Formula, Symmetry, Case, Functional, Remark, Surface energy [J/m²]
rhombohedral ordered In₀.₄Ga₀.₄Al₀.₂As(112̄0), R3m, film 6.3 angstroms in thickness, PET-MAD-S 1.6 (machine-learned potential), -, 0.67
alpha-sodium azide(100), -, film 8.9 angstroms in thickness, optB86b-vdW, doubtful: it includes the strain energy of another functional's geometry, 0.28
alpha-KHF2, I4/mcm, "(100) surface, 5.6 Å film", r2SCAN, -, 0.28
rhombohedral scandium aluminate(112̄0), R3c, film 10.2 angstroms in thickness, SevenNet-l3i5 (machine-learned potential), -, 1.44
monoclinic LaAsO₃(001), P2₁/m, film 6.1 angstroms in thickness, PBE, -, 0.37
orthorhombic TiWO₅(100), Pmn2₁, film 5.7 angstroms in thickness, PBE, doubtful: it includes the strain energy of another functional's geometry, 0.60
orthorhombic TiNbO₄(010), Pnc2, film 4.7 angstroms in thickness, PBEsol, -, 1.34
Nb2O5, Pmmn, "(010) surface, 19.3 Å film", LDA, -, 0.86
monoclinic ordered Zr₀.₅Ti₀.₅S₂(010), P2₁/m, film 7.3 angstroms in thickness, PBEsol, -, 0.74
trirutile-type magnesium tantalate(001), -, film 13.8 angstroms in thickness, SevenNet-l3i5 (machine-learned potential), -, 1.94
orthorhombic Li₂RuSb₂(010), Cmcm, film 21.0 angstroms in thickness, PET-OMAD-S (machine-learned potential), -, 0.19
trigonal Cd₂PI(112̄0), P3m1, film 8.7 angstroms in thickness, PET-MAD-S 1.6 (machine-learned potential), -, 0.27
tellurium-I(0001), -, film 11.9 angstroms in thickness, MS2, doubtful: it includes the strain energy of another functional's geometry, 0.43
trigonal Pt₂Ga₃(0001), P3̄m1, film 20.9 angstroms in thickness, MACE-MPA-0 (machine-learned potential), -, 0.93
trigonal InScO₃(112̄0), P3m1, film 6.7 angstroms in thickness, PBEsol, -, 1.41
B20 nickel monosilicide(001), -, film 8.9 angstroms in thickness, WC, doubtful: it includes the strain energy of another functional's geometry, 1.19
TiAg, P4/nmm, "(110) surface, 8.0 Å film", LDA, -, 1.99
monoclinic ordered Sn₀.₅Ge₀.₅O₂(010), P2₁/c, film 9.9 angstroms in thickness, PBEsol, doubtful: it includes the strain energy of another functional's geometry, 1.38
MnCo2Ge, Fm-3m, "(110) surface, 4.0 Å film", PET-OMat-S (machine-learned potential), -, 1.88
In3AsSb2, I-4m2, "(100) surface, 9.2 Å film", PET-OMat-S (machine-learned potential), -, 0.37
rhombohedral Au₄Ag(101̄1), R3̄m, film 7.6 angstroms in thickness, EAM (force field), -, 1.07
Y2C electride, R-3m, "(11-20) surface, 7.2 Å film", PBE, -, 1.23
WMo, Cmmm, "(010) surface, 9.0 Å film", WC, doubtful: it includes the strain energy of another functional's geometry, 3.37
monoclinic lithium nickel oxide(100), C2/m, film 4.7 angstroms in thickness, PET-OMat-S (machine-learned potential), -, 1.12